Simulation summary

SCAN predicts that Nb6As5P (P-62m, #189) has a density of states N(E) averaged over approximately E_F ± 0.4 eV of 0.282 states/eV per atom.